Simulation summary

| Crystal | Space group | System | Method | Remark | Result |
|---|---|---|---|---|---|
| tetragonal TiCrN₂ | P4/mmm, no. 123 | - | DFT (LDA) | - | electronic DOS in a window of about ±0.2 eV centered on the Fermi energy 0.636 states/eV per atom; mean Fermi velocity ⟨v_F⟩ 3.548 10⁵ m/s; near-E_F spin polarization 33.92 %; largest atomic spin magnetic moment 2.083 μB |
| WMoS4 | R3m | neutral S-on-W antisite, 24-atom cell | PBE+D3(BJ) | - | average outward movement of the atoms coordinating the defect site 0.036 Å; largest displacement of a host atom 0.147 Å |
| trigonal ZrTa₂C₃ | P-3m1, no. 164 | - | DFT-r2SCAN | - | a-axis length 3.212 Å; c-axis length 15.75 Å |
| trigonal TiNbN₂ | P3m1, no. 156 | (11-20) surface, 6.4 Å film | DFT-PBE | - | electronic DOS in a window of about ±0.2 eV centered on the Fermi energy 0.592 states/eV per atom |
| rhombohedral ordered Cd₀.₄Hg₀.₆Te | R3m, no. 160 | Hg-site Al (site 3 of 3), 16.7% Al | revPBE+D3(BJ) | doubtful | net spin magnetic moment per cell 0.280 μB; largest atomic spin magnetic moment 0.208 μB |
| YNbO4 | P2/c | (001) surface, 5.3 Å film | HSE06@PBE | - | ionisation energy 8.48 eV |
| monoclinic ordered Mg₀.₂₅Zn₀.₇₅S₀.₇₅Se₀.₂₅ | Pm, no. 6 | - | PET-OMat-S (machine-learned potential) | - | volume 21.7 Å3/atom |
| cubic ordered Mg₀.₅Zn₀.₅Al₂O₄ | F-43m, no. 216 | - | mBJ | - | CBM effective mass 0.43 m0 |